DFT results

We ran DFT (PBEsol) on ferroelectric LiNbO3 in R3c, #161 (-1.5% isotropic strain within the (11-20) plane) and found that its strain-induced change in total energy is 4.144 meV per atom and its mean biaxial stress (tension positive) is -3.949 GPa.
When In2AlGaMg2O8 in Pm, #6 (+3% axial strain in the [001] direction) is calculated with DFT-LDA (remark: doubtful), the hole effective mass (harmonic mean over directions) is 2.429 m_0.
We ran DFT (PBE) on In2ScAlN4 in I-42m (on the lattice of In2GaAlN4) and found that its CBM effective mass is 0.25 m_0.
We ran DFT-LDA on Mg3Hf3Tl2 in Amm2, #38 and found that its lattice parameter a is 4.910 Å, its unit-cell edge length b is 6.319 Å, its length of lattice vector c is 10.63 Å, its theoretical density is 10.24 g/cm3 and its mean nearest-neighbour distance is 2.948 Å.
We ran DFT (PBEsol) on TiN (+0.75% axial strain in the [110] direction) and found that its DOS within ~0.2 eV of E_F is 0.406 states/eV per atom, its Fermi velocity averaged over the Fermi surface is 7.265 10⁵ m/s, its strain-induced change in total energy is 0.747 meV per atom and its axial stress under uniaxial loading (tensile positive) is 3.517 GPa.
When SnSi2 in Fm-3m, #225 is calculated with r2SCAN meta-GGA, the DOS within ~0.2 eV of E_F is 0.535 states/eV per atom and the Fermi velocity averaged over the Fermi surface is 12.12 10⁵ m/s.
We ran MACE-MPA-0 (machine-learned potential) on AgCuAl3 in R3m, #160 (remark: without LO-TO splitting) and found that its top zone-centre optical mode is 273 cm^-1.
When Sr2NbRuO6 in I4/m is calculated with DFT (PBEsol), the enthalpy of formation is -2.6 eV atom⁻¹.